{"compound": "alpha-quartz SiO2", "space_group": "P3221", "system": "interstitial B, charge +1, C1 symmetry, local vibrational mode: the 3rd highest of 3, mainly a stretch of O-B, in a phonon gap", "method": "r2SCAN meta-GGA", "remark": "the structure may be metastable in r2SCAN; may lie within the host's longitudinal optical band", "fractional contribution of the defect's boron atom to the kinetic energy of the mode": 0.47, "fraction of the mode's kinetic energy on a nearby Si atom (larger contribution of 2 such atoms)": 0.14, "fraction of the mode's kinetic energy on one O atom 1.51 Å from the defect B atom": 0.12, "fraction of the mode's kinetic energy on one O atom 1.30 Å from the defect B atom": 0.09, "squared amplitude of the normalized mass-weighted eigenvector on a nearby Si atom (smaller value of 2 such atoms)": 0.02, "polar angle θ of the displacement relative to c (defect B) [degrees]": 83}
{"compound": "β-silicon nitride", "system": "H(i) center, charge -1, Cs symmetry, local vibrational mode: the highest of 3", "method": "r2SCAN meta-GGA", "fractional contribution of the defect's hydrogen atom to the kinetic energy of the mode": 0.97, "polar angle θ of the displacement relative to c (defect H) [degrees]": 1}